Computed values

[r2SCAN on HSE06 geometries] h-BN (space group No. 194), substitutional Al impurity at the B site neighboring a substitutional C impurity at the B site, at the measured lattice, charge 0, spin 1/2, about C1 symmetry, nucleus: B with 3 N at 1.43 to 1.44 Å, 2.47 Å from the atom with the most spin (remark: in a test radical the isotropic part was over 25% off the all-electron value): ¹¹B isotropic HFCC = 4.37 MHz, b(¹¹B) (A∥ = a + 2b) = 1.96 MHz